DFT results

compound, symmetry, system, method, remark, result
WO₂Br₂(ads) → WO₂Br(ads) + Br(ads) on the W(110) surface, -, -, harmonic transition-state theory on r2SCAN+rVV10//rev-vdW-DF2, the same calculation in rev-vdW-DF2 missed its lab check on barriers; a bond is so stretched that an adsorbate may be little more than its pieces, log10 of the forward rate constant in s⁻¹ (200 °C) 8.7; log10 of the forward rate constant in s⁻¹ (300 °C) 9.4; log10 of the forward rate constant in s⁻¹ (400 °C) 9.9
aqueous species Cr(C₃H₂O₄)(H₂O)₄⁺, -, "octahedral, quartet, ligand bound by 2 carboxyl O; ligand, in any protonation state: malonate", ωB97M-V/SMD//B3LYP-D4 with no outer waters, -, Wiberg bond order from Cr to the ligand's carboxyl O 0.51; lowest Wiberg bond order from Cr to water 0.29; highest Wiberg bond order from Cr to water 0.33
"Si₀.₅Ge₀.₅(100)-(2×1), with one H on each dimer atom, after replacing 4.9 H per nm² by Br", -, 1.23 nm² cell, r2SCAN+rVV10, from a provisional projection; one random arrangement of the alloy, mean Br-Si ICOHP (added Br bonded to 1 Si) -6.47 eV; mean Br-Si bond order ICOBI (added Br bonded to 1 Si) 0.94
bare (100) face of TiN, -, "reaction MoOF4 → MoOF3* + F* at a full inhibitor layer of bis(dimethylamino)dimethylsilane (bound by SiMe2(NMe2)2 → SiC4H12N* + C2H6N*; 1.1 per nm²), 1.78 nm² cell", r2SCAN+rVV10, its electronic state is in doubt, Bader charge of the reacting Ti atom at the transition state 1.82 e; Bader charge of the reacting Mo atom at the transition state 1.90 e; Bader charge of the reacting F atom at the transition state -0.77 e
a free-standing (011) film of 8 cation layers cut from polar orthorhombic (Pca21) Hf0.5Zr0.5O2, -, "polar axis c, Hf and Zr in alternate planes, with 3 × (O replaced by NH) on each face per 37 Å² cell", r2SCAN+rVV10, the same calculation in HSE06 missed its lab check; it may have no barrier to the lower form; sensitive to the arrangement of H; only metastable; the k-mesh can miss a band edge, "ionisation energy (from the bulk band edge, polarization's positive face) 4.98 eV; ionisation energy (from the bulk band edge, polarization's negative face) 5.74 eV"
gaseous V(NH2)4, -, name: tetraamidovanadium, ωB97M-V without VV10//ωB97X-D3(BJ), -, dipole moment 0.01 D
TaN(001)/a-HfO₂/TaN(001) MIM structure with 4.8 added oxygen atoms per nm², -, O atom (bonded to 2 Hf at 2.01 to 2.10 Å and 1 Ta at 2.38 Å; 1.8 Å from the defect's centre; 2.2 Å into the amorphous HfO2 from the electrode's outer plane) at an O vacancy (3.8 Å into the amorphous HfO2 from the electrode's outer plane) in a stack, PBEsol ΔSCF on r2SCAN geometries, "atoms' shifts narrowly missed their lab check; one small model of the interface; the stack has a lower, rebuilt form", core-level O 1s binding-energy shift (relative to the same atom without the defect) 0.76 eV; initial-state part of the O 1s shift (relative to the same atom without the defect) 0.51 eV; final-state (screening) part of the O 1s shift (relative to the same atom without the defect) 0.25 eV
Cl/Mo₅Si₃(110) adlayer system with atomic Cl on the Si termination, -, 1.01 nm² cell, r2SCAN+rVV10//rev-vdW-DF2, not checked against measurements, "mean formation energy per adsorbate (9.0 per nm², against Cl2(g)) -1.98 eV; mean formation energy per adsorbate (9.9 per nm², against Cl2(g)) -1.84 eV"
gaseous InMe(SH), -, name: methyl(sulfanyl)indium, binary-encounter-Bethe (BEB) theory on Hartree-Fock orbitals with an ωB97M-V threshold, not checked against measurements, total electron-impact ionization cross section at 50 eV 11.2 Å²; total electron-impact ionization cross section at 70 eV 11.4 Å²; total electron-impact ionization cross section at 100 eV 10.9 Å²; total electron-impact ionization cross section at 200 eV 8.50 Å²; total electron-impact ionization cross section at 500 eV 5.01 Å²; total electron-impact ionization cross section at 1000 eV 3.06 Å²
the reaction SiClI3* → SiI3* + Cl* on Co/Si-terminated CoSi(100), -, -, harmonic transition-state theory on rev-vdW-DF2, this method missed its lab check on barriers; an adsorbate has partly split, log10 of the forward rate constant in s⁻¹ (200 °C) 1.0; log10 of the forward rate constant in s⁻¹ (300 °C) 3.0; log10 of the forward rate constant in s⁻¹ (400 °C) 4.5
the gas-phase dissociation SiF3(hfac)⁻ → SiF3 + hfac⁻, -, hfac: hexafluoroacetylacetonato, ωB97M-V//ωB97X-D3(BJ), not checked against measurements, dissociation energy at 0 K 3.51 eV
gas-phase dissociation AlH3(thf)⁻ (in loosely held pieces) → AlH3⁻ + THF, -, thf: tetrahydrofuran, ωB97M-V//ωB97X-D3(BJ), not checked against measurements; the ion is at best metastable; a dipole-bound anion wouldn't show in this basis, dissociation energy at 0 K 0.27 eV
N_O defect in amorphous InGaZnO₄, -, "at an O site originally bonded to Ga at 1.89 Å, Zn at 1.95 Å, In at 2.12 Å", DFT (r2SCAN), "a learned potential made the glass; not checked against measurements, and a related check on crystals missed; one site in one model; includes a lasting rearrangement of the glass", transition level above valence band (+1/-1) 0.57 eV
"HfO₂:Mg (Pca2₁, 3.12% cation-site substitution, 1.56% of O sites vacant for charge balance)", -, "(001) film at -1% biaxial strain, one quasi-random Hf31MgO63 cell, uniform polarization reversal with oxygen crossing the cation planes, through Pbcm", r2SCAN+rVV10, -, mean travel of the anions relative to the cations 0.689 Å; effective charge of an anion over its travel -1.99 e
SrAu5, P6/mmm, r2SCAN structure, LAK + Boltzmann transport with a constant mean free path, the same calculation in r2SCAN missed its lab check, ordinary weak-field Hall coefficient at 295 K (negative if electron-like) (field along a) -1.96 ×10⁻¹⁰ m³/C; ordinary weak-field Hall coefficient at 295 K (negative if electron-like) (field along c) -4.14 ×10⁻¹⁰ m³/C; ordinary weak-field Hall coefficient at 295 K (negative if electron-like) (averaged over directions) -2.69 ×10⁻¹⁰ m³/C
unsupported 8-cation-layer (011) slab cleaved from ferroelectric o-HfO₂ (Pca21), -, "polar axis c, with 1 × (Cl⁻ added on the positive face and H⁺ added on the negative face) per 37 Å² cell", r2SCAN on r2SCAN+rVV10 geometries, not checked against measurements, "surface energy (mean of both faces, relative to the crystal and free HCl at 0 K) 1.16 J/m2; energy relative to the bulk monoclinic (P21/c) phase and free HCl at 0 K 398.5 meV per cation; energy of the crystal that it was cut from relative to the bulk monoclinic (P21/c) phase 61.7 meV per cation"
"reconstructed bare β-Si₃N₄(0001) after substitution of Cl for N (0.7 N sites per nm², 3 Cl per site)", -, 1.50 nm² cell, HSE06//r2SCAN+rVV10, "a rebuilt layer, which a real surface needn't reach", highest occupied level of the slab's upper half (relative to vacuum) -7.14 eV; lowest unoccupied level of the slab's upper half (relative to vacuum) -3.10 eV
gas-phase reaction SnCl3(SMe) → SnCl3 + SMe, -, -, a collision-limit estimate on ωB97M(2)//PBE0-D3(BJ), not checked against measurements, log10 of an upper bound on the high-pressure rate constant in s⁻¹ (200 °C) -11.7; log10 of an upper bound on the high-pressure rate constant in s⁻¹ (300 °C) -6.4; log10 of an upper bound on the high-pressure rate constant in s⁻¹ (400 °C) -2.7
gas-phase dissociative electron attachment e⁻ + ZrCl3(StBu) → ZrCl2(StBu)⁻ (rearranged) + Cl, -, -, PBE0-D3(BJ)//ωB97X-D3(BJ), not checked against measurements; a ground state's spin is unsure, thermochemical threshold energy at 0 K 3.55 eV
the reaction Hf(N(CH3)2)(NH2)* → Hf(HN(CH3)2)(NH)* on Hf/N-terminated HfN(100), -, -, rev-vdW-DF2, the program warned about an electronic state, N-H distance in the transition state (breaking bond) 1.33 Å; N-H distance in the transition state (forming bond) 1.37 Å; magnitude of the transition state's imaginary frequency (rigid slab) 1428 cm-1; net Bader charge on the adsorbate in the transition state -0.16 e; zero-point correction to the forward barrier -0.12 eV
gas-phase dissociative ionization e⁻ + TiMeCl3 → TiMeCl2 + Cl⁺ + 2 e⁻, -, -, ωB97M-V//ωB97X-D3(BJ), not checked against measurements, thermochemical threshold energy at 0 K 17.01 eV
the gas-phase reaction Mo(MeCp)(CO)2(NO) → Mo(CO)2(NO) + MeCp, -, -, r2SCAN-D4//PBE0-D3(BJ), not checked against measurements, bond dissociation enthalpy at 298 K 463.8 kJ/mol
two-atom system of uncharged Mn and Ga in free space, -, "lowest electronic state found, head-on collision, by centre-of-mass energy", scalar-relativistic LDA, not checked against measurements, distance of closest approach (at 1000 eV) 0.531 Å; distance of closest approach (at 3000 eV) 0.3772 Å
the gas-phase reaction Pb(NEt2)4 → Pb(NHEt)(NEt2)3 + C2H4, -, -, ωB97M-V//PBE0-D3(BJ), not checked against measurements, activation enthalpy at 298 K (one step) 245.5 kJ/mol; Gibbs energy of activation at 298 K and 1 bar (one step) 245 kJ/mol; Gibbs energy of activation at 500 K and 1 bar (one step) 246 kJ/mol; Gibbs energy of activation at 700 K and 1 bar (one step) 246 kJ/mol
a 6-atom In cluster on graphene, -, lowest heaped or upright form, r2SCAN+rVV10, -, shortest In-In distance within the cluster 2.87 Å; shortest distance to a surface C atom 3.62 Å; net Bader charge on the cluster 0.10 e; net Hirshfeld spin moment on the cluster 2.0 μB; adhesion energy against the free cluster frozen in this shape (positive if bound) 0.68 eV
diamond-structure Si (Fd-3m) in which N replaces 1.85% of the atoms (N_N = 9.2×10²⁰ cm⁻³), -, "periodic array of neutral dopants, at the undoped r2SCAN lattice, site symmetry 3m, no spin-orbit coupling", HSE06 on r2SCAN geometries, "not checked against measurements; another form is close in energy, and other methods may prefer it", magnetic moment per dopant 0.99 μB; magnetic moment on N 0.06 μB; magnetic moment on N's neighbors 0.24 μB
COOH on the (321) surface of molybdenum, -, -, rev-vdW-DF2, -, net Bader charge on the adsorbate -0.84 e; work function change on adsorption (one adsorbate per 1.11 nm²) 0.15 eV; highest harmonic wavenumber of the adsorbate 3539 cm-1
CH3CHCH adsorbed on Al-terminated Al3Ta(110), -, -, rev-vdW-DF2, -, net Bader charge on the adsorbate -0.95 e; work function change on adsorption (one adsorbate per 1.4 nm²) -0.24 eV; highest harmonic wavenumber of the adsorbate 3019 cm-1
gas-phase reaction Al(CH2CHCH2)Cl2 → AlHCl2 + CH2CCH2, -, -, transition-state theory on r2SCAN-D4//PBE0-D3(BJ) with Lindemann falloff, "the same calculation in ωB97M-V missed its lab check on main-group rates; a bond opens before this saddle, over an unknown barrier", "log10 of an upper bound on the rate constant in s⁻¹ (300 °C, in 100 Pa of N2) -3.5"
gaseous PF3, -, name: phosphorus trifluoride, r2SCAN-D4//ωB97X-D3(BJ), not checked against measurements; the ion is at best metastable, adiabatic electron affinity -0.17 eV; anion vertical detachment energy 2.41 eV
orthorhombic IrZr, Cmcm, "r2SCAN structure, axes a < c < b", r2SCAN + Boltzmann transport with a constant mean free path, not checked against measurements, "transverse orbital magnetoresistance Δρ/ρ (averaged over three axes, with field times mean free path at 100 T nm) 1.4 %; transverse orbital magnetoresistance Δρ/ρ (averaged over three axes, with field times mean free path at 1000 T nm) 46 %; longitudinal orbital magnetoresistance Δρ/ρ (averaged over three axes, with field times mean free path at 100 T nm) 0.50 %; longitudinal orbital magnetoresistance Δρ/ρ (averaged over three axes, with field times mean free path at 1000 T nm) 7.4 %"
SrHg2In2, I4/mmm, r2SCAN structure, PBEsol + Boltzmann transport with a constant mean free path, the same calculation in r2SCAN missed its lab check, apparent carrier density from the size of the mean Hall coefficient at 295 K 3.49 ×10²² cm⁻³; Hall mobility at 295 K per nm of mean free path 1.25 cm²/(V s)